We ran optB88-vdW//rev-vdW-DF2 on *CH2OH → *CHOH + *H on the Co/Si-terminated CoSi2(110) facet (remark: not checked against measurements) and found that its reaction energy for separately adsorbed reactants and products is 0.35 eV.
We ran RPBE//rev-vdW-DF2 on Al(CH3CH(CH2)CH3)(acac)* dissociation into Al(acac)* and CH3CH(CH2)CH3* on Al/Ir-terminated IrAl(110) (acac: acetylacetonate) (remark: this method puts whole depositions too far uphill) and found that its reaction energy for separately adsorbed reactants and products is -0.75 eV.
We ran rev-vdW-DF2//r2SCAN+rVV10 on the reaction OH* + BuSH → SBu* + H2O (BuSH = butanethiol) on a-Ta2O5 with an OH site density of 4.7 sites/nm² (simulation cell cross-section 1.27 nm²) (remark: not checked against measurements; one patch of a glass that a learned potential made; the slab has a lower form) and found that its energy of the adsorbed products relative to the separated reactants is -0.69 eV, its energy of the separated products relative to the separated reactants is -0.03 eV and its E_des of the gaseous product is 0.66 eV.
We ran RPBE//rev-vdW-DF2 on scission of surface-bound CH2C(O)CHNCHO into surface-bound OCHNCHCO and CH2 on Cu(111) (remark: not checked against measurements) and found that its reaction energy for separately adsorbed reactants and products is 1.31 eV.
We ran rev-vdW-DF2//r2SCAN+rVV10 on the reaction N-H* + HfCp2Me2 → N-Hf(C5H5)Me2* + CpH (HfCp2Me2 = bis(cyclopentadienyl)dimethylhafnium) on NH2/NH-terminated amorphous Si3N4 (4.3 NH2/nm², 4.3 NH/nm²) (simulation cell cross-section 1.16 nm²) (remark: not checked against measurements; its edge-sharing tetrahedra may be unusually reactive; one patch of a glass that a learned potential made; the slab has a lower form) and found that its energy of the adsorbed products relative to the separated reactants is 0.23 eV, its energy of the separated products relative to the separated reactants is 0.45 eV and its E_des of the gaseous product is 0.22 eV.
When the reaction SiClCH2CHCH2* → SiCH2CHCH2* + Cl* on Si-terminated MnP-type RhSi(011) (axes b < a < c) is calculated with optB88-vdW//rev-vdW-DF2 (remark: not checked against measurements), the reaction energy for separately adsorbed reactants and products is -0.13 eV.
When RuCl_ads → Ru_ads + Cl_ads on RuAl(100), Al-terminated is calculated with r2SCAN+rVV10//rev-vdW-DF2 (remark: this method puts whole depositions too far uphill), the reaction energy for separately adsorbed reactants and products is 0.13 eV.
We ran RPBE//rev-vdW-DF2 on the reaction CH3CH2I* → CH3CHI* + H* on Ru(0001) (remark: not checked against measurements) and found that its reaction energy for separately adsorbed reactants and products is 1.84 eV.
When the reaction H2O* + I* → HI* + OH* on Si-terminated NiSi2(111) is calculated with RPBE//rev-vdW-DF2 (remark: not checked against measurements), the reaction energy for separately adsorbed reactants and products is 0.18 eV.
When the decomposition of surface-bound H2 to 2 surface-bound hydrogen atoms on Mo(110) already carrying 10.7 F per nm² (cell cross-section 1.12 nm^2) is calculated with r2SCAN+rVV10//rev-vdW-DF2 (remark: not checked against measurements; an adsorbed state may be short-lived; the layer has a lower arrangement that the search missed), the reaction energy for separately adsorbed reactants and products is -0.89 eV.
We ran RPBE//r2SCAN+rVV10 on the reaction C2H2(g) → C2H2* (addition to dangling bonds; one C atom bonds to each site) at two neighbouring rebonded atoms at a step's foot (bare Si and bare Si) on Si(001)-(2×1):H surface with SB steps of the rebonded type, bare only at the reaction site (periodic surface cell, 4.73 nm²) (remark: not checked against measurements) and found that its ΔE_rxn from the separated reactants to the product is -2.85 eV.
We ran optB88-vdW//rev-vdW-DF2 on the reaction Al(CH3)2Cl* → Al(CH3)Cl* + CH3* on Al/Sc-terminated Al3Sc(111) (remark: this method puts whole depositions too far uphill) and found that its reaction energy for separately adsorbed reactants and products is -0.08 eV.
We ran rev-vdW-DF2 on Al(CH3)2ClI dissociation into Al(CH3)ClI and CH3 on the Al-terminated (110) surface of γ-TiAl (remark: this method puts whole depositions too far uphill) and found that its reaction energy for separately adsorbed reactants and products is -0.21 eV.
We ran RPBE//r2SCAN+rVV10 on the reaction F* + H* → HF(g) (recombinative desorption) at neighbouring atoms of two dimers in one row (Ge-F and Ge-H) on otherwise clean silicon (001)-(2×1) surface (periodic surface cell, 2.36 nm²) (remark: not checked against measurements; a state with two lone dangling bonds may have a lower, spin-polarized form) and found that its energy change of reaction, final state = separated products is 0.79 eV, its ΔE_rxn (adsorbed products, before desorption) is 0.74 eV and its desorption energy of the gas-phase product is 0.05 eV.
When C2H5_ads → CH3_ads + CH2_ads on ScSi(010) (Sc/Si-term., c < a < b) is calculated with RPBE//rev-vdW-DF2 (remark: not checked against measurements; the program warned about an electronic state), the reaction energy for separately adsorbed reactants and products is 0.66 eV.
When the surface reaction Al(C2H5)3Cl_ads → Al(C2H5)2Cl_ads + C2H5_ads on Al3Ti(110), Al termination is calculated with rev-vdW-DF2 (remark: this method puts whole depositions too far uphill), the reaction energy for separately adsorbed reactants and products is -0.31 eV.
When SiF3CH3* → SiF2CH3* + F* on the Si-terminated TaSi2(10-12) surface is calculated with rev-vdW-DF2 (remark: not checked against measurements), the reaction energy for separately adsorbed reactants and products is 0.05 eV.
When the reaction CNH* → NH* + C* on Ir(111) is calculated with RPBE//rev-vdW-DF2 (remark: not checked against measurements), the reaction energy for separately adsorbed reactants and products is 0.11 eV.
We ran r2SCAN+rVV10//rev-vdW-DF2 on H transfer from adsorbed CH4 to the Ni/Si-terminated NiSi(010) surface (unit cell with b < a < c) to give CH3* and H* (remark: not checked against measurements) and found that its reaction energy for separately adsorbed reactants and products is -0.83 eV.
We ran HSE06-D3(BJ)//r2SCAN+rVV10 on the reaction BH2* → BH* + H* (decomposition of an adsorbed fragment; the group's H moves to a surface Ge atom that is two bonds from its site, and its B atom bonds to a surface Sn atom that is bonded to its site) at the two atoms of one dimer (Ge-BH2 and Sn-H) on otherwise clean germanium (001)-(2×1) surface (periodic surface cell, 2.56 nm²) (remark: not checked against measurements; the surface rearranged as it relaxed) and found that its energy of reaction is 0.97 eV and its reaction energy into the product at the optimal site identified is 0.11 eV.
We ran r2SCAN+rVV10 on the reaction O-H* + InMe2(dmp) → O-InMe(dmp)* + CH4 (first ligand exchange; dmp = 3-dimethylaminopropyl) on β-phase Ga2O3(010) surface after hydroxylation, with areal densities of 5.8 nm⁻² for terminal OH and 5.8 nm⁻² for bridging OH (periodic surface cell, 1.37 nm²) (remark: not checked against measurements; other bonds change too) and found that its overall reaction energy, from separated reactants to separated products is -1.73 eV, its pre-desorption reaction energy, from separated reactants to adsorbed products is -1.97 eV and its desorption energy of the gas-phase product is 0.24 eV.
When SiHBr3* decomposition to SiBr3* + H* on the Si termination of C49-TiSi2(021) in the a < c < b cell setting is calculated with optB88-vdW//rev-vdW-DF2 (remark: not checked against measurements), the reaction energy for separately adsorbed reactants and products is -0.86 eV.
We ran RPBE//rev-vdW-DF2 on the reaction RuO(OH)* → RuO* + OH* on Ru/Si-terminated CsCl-type RuSi(110) (remark: this method puts whole depositions too far uphill) and found that its reaction energy for separately adsorbed reactants and products is -0.04 eV.
When the reaction Si2* → 2 Si* on Si-terminated tetragonal MoSi2(112) is calculated with RPBE//rev-vdW-DF2 (remark: not checked against measurements; the surface itself rearranges), the reaction energy for separately adsorbed reactants and products is 0.01 eV.